Task: estimate the r²SCAN+rVV10 result for Ca₄AsTe₂Br [P2/m, no. 10].
Answer: Bader partial charge averaged over Ca sites 1.47 e, Bader partial charge averaged over As sites -2.02 e, Bader partial charge averaged over Te sites -1.47 e and Bader partial charge averaged over Br sites -0.89 e

Task: estimate the DFT (r2SCAN) result for Zn₂Pd₄La₃ [C2/m, no. 12].
Answer: plasma frequency 3.36 eV, root mean square (RMS) electron velocity on the Fermi surface 3.88 ×10⁵ m/s, resistivity–mean free path product (ρλ) 18.4 ×10⁻¹⁶ Ω m², minimum plasma energy ħω_p 2.90 eV, maximum plasma frequency 3.74 eV and ρ × λ (best axis) 15.4 ×10⁻¹⁶ Ω m²

Task: estimate the DFT (r2SCAN) result for Bi₂Ti₂CaO [P4/mmm, no. 123].
Answer: magnetization M 0.00 Bohr magnetons per atom

Task: estimate the DFT (r2SCAN) result for Cu₂Pd₂Nb [C2/m, no. 12].
Answer: imaginary part of the dielectric constant due to interband transitions at 3 eV 22 and imaginary part of the dielectric constant due to interband transitions at 5 eV 8.1

Task: estimate the DFT (r2SCAN) result for Ni3PtO [Pm-3m].
Answer: magnetization M 0.21 Bohr magnetons per atom

Task: estimate the DFT (r2SCAN) result for Cu4MnS4 [I-42m].
Answer: plasma frequency 2.49 eV, root mean square (RMS) electron velocity on the Fermi surface 3.23 ×10⁵ m/s, resistivity–mean free path product (ρλ) 28.2 ×10⁻¹⁶ Ω m², minimum plasma energy ħω_p 2.23 eV, maximum plasma frequency 2.61 eV and ρ × λ (best axis) 25.7 ×10⁻¹⁶ Ω m²

Q: What does r²SCAN+U give for CoLiGeO₄ [Imma, no. 74]?
A: The abs(CQ) for Co is 11.7 MHz, the position of the highest-frequency peak in the cobalt NQR spectrum is 2.51 MHz, the zz component of the Ge electric-field-gradient tensor in its principal axis system is -5.71 ×10²¹ V/m², the Ge-site field-gradient asymmetry parameter is 0.50, the abs(CQ) for Ge is 27.1 MHz and the position of the highest-frequency peak in the germanium NQR spectrum is 4.42 MHz.

Q: What does DFT (r2SCAN) give for Al₃Pd₂Gd [P6/mmm, no. 191] (remark: metallic, and in good metals electrons carry most of the heat)?
A: The bulk-to-shear modulus ratio is 1.78, the longitudinal elastic wave velocity (vl) is 5.48 km s⁻¹, the sound velocity vT (shear mode) is 3.10 km s⁻¹, the average elastic wave velocity vm is 3.45 km s⁻¹, the Debye temperature is 395 K and the κ_min is 0.96 W m⁻¹ K⁻¹.